Calculated properties

crystal	symmetry	functional	result
Rb2NiBr5	I4mm	r2SCAN	cell parameter a 7.536 Å; cell parameter along the c axis 9.676 Å; crystallographic density D<sub>x</sub> 3.802 g/cm^3; average nearest-neighbor distance ⟨d<sub>NN</sub>⟩ 2.692 Å
carbon ditelluride	Pbcn, No. 60	HSE06+D3	longest C–X distance (X = first-shell neighbor) 1.896 Å